Simulation summary

Within BLYP, ZrTiCu2Si4 (P4mm) is found to have a DOS within ~0.2 eV of EF of 0.485 states/eV per atom.

HfSn₃O₈ (Pmmm) was studied in GGA-PBEsol, where its volume per atom equals 12 A^3/atom.

Ga2Al2BiSb3 (C2) was studied in PET-MAD-S 1.6 (machine-learned potential), where its formation energy per atom equals -0.2 eV per atom.

Within r²SCAN, InSbO₂ (R3̄m) is found to have a DOS within ~0.2 eV of EF of 0.141 states/eV per atom.

RbMgSbCl₆ (P312) was studied in HSE06+BSE, where its Eb^exc of the direct-exciton ground state equals 1.070 eV, its excitation energy of the lowest-lying bright excitonic state equals 3.358 eV and its refractive index at λ = 589 nm from the Bethe–Salpeter equation equals 2.024.

Within r²SCAN, ordered Rb₀.₅K₂.₅P (P3m1) (-1.5% (0001) biaxial strain) is found to have a volume per atom of 35 A^3/atom.

Within GGA-PBEsol, sperrylite (platinum diarsenide) is found to have a Voigt–Reuss–Hill shear modulus of 91.45 GPa, a VRH Young's modulus of 229.5 GPa, a second-order elastic constant C11 of 325.0 GPa, a second-order elastic constant C12 of 71.58 GPa and a second-order elastic constant C44 of 73.35 GPa.

Mo₂W₂Se₇S (Cm) (-1.5% [001] uniaxial strain) was studied in HSE06+D3(BJ), where its theoretical smallest direct gap equals 1.585 eV.

Sr₂WCO₆ (P1̄) was studied in vdW-DF3-opt1 (remark: doubtful), where its orientationally averaged effective hole mass (harmonic average) equals 0.324 m_e.

In₄SnSb (P4/mmm) was studied in PET-OMat-S (machine-learned potential) (remark: without LO-TO splitting), where its highest optical phonon frequency at Γ equals 92 cm-1.

Mg₄LaY (F4̄3m) was studied in GGA-PBEsol, where its DOS within ~0.2 eV of EF equals 1.071 states/eV per atom, its free-carrier plasma energy averaged over all directions equals 3.404 eV and its ρ × λ (directional average) equals 14.08 10⁻¹⁶ Ω m².

B5N3PAs (Imm2) was studied in HSE, where its volume per atom equals 8 A^3/atom.

LaMo2Si2C (P4/mmm) (+0.8% uniaxial strain along [110]) was studied in GGA-PBEsol (remark: without LO-TO splitting), where its highest optical phonon frequency at Γ equals 544 cm-1.

Sc₂YN₃ (Immm) was studied in LDA, where its volume per atom equals 12 A^3/atom.

VRuAgZn (F4̄3m) was studied in r²SCAN, where its magnetic moment per atom equals 0.4 μB per atom.

Within rVV10, LuScCCl2 (P2/m) (remark: doubtful: it relaxed to a cell whose proportions differ from the given one's by over 8%) is found to have a volume per atom of 19 A^3/atom.